{"formula": "Cd2PI(11-20)", "sg": "P3m1, No. 156", "case": "film thickness 6.5 Å", "xc": "revTPSS", "ionization energy [eV]": 5.36}
{"formula": "TiSi3C4", "sg": "P3m1", "case": "(11-20) surface, 7.8 Å film", "xc": "TPSS", "ionization energy [eV]": 4.60}
{"formula": "anhydrite (calcium sulfate)", "case": "(001)-oriented surface, film thickness 3.5 Å", "xc": "DFT (LDA)", "ionization energy [eV]": 7.10}
{"formula": "SnPbSe2(11-20)", "sg": "R-3m, No. 166", "case": "film thickness 8.7 Å", "xc": "DFT (LDA)", "ionization energy [eV]": 4.82}
{"formula": "zinc-blende InSb", "sg": "F-43m", "case": "(110) surface, 9.4 Å film", "xc": "PW91", "ionization energy [eV]": 4.46, "lab value": "ionisation energy 4.77 eV (single crystal, (110) face, 300 K, p-type, 5e14 cm-3, photoelectric emission)"}
{"formula": "CaMgC4", "sg": "Cm", "case": "(010) surface, 5.5 Å film", "xc": "DFT-PBE", "ionization energy [eV]": 5.87}
{"formula": "LaNaOSe(11-20)", "sg": "R3m, No. 160", "case": "film thickness 12.0 Å", "xc": "HSE06@PBE", "ionization energy [eV]": 4.70}
{"formula": "KBiO3", "sg": "R-3c", "case": "(11-20) surface, 6.0 Å film", "xc": "DFT-PBE", "ionization energy [eV]": 5.68}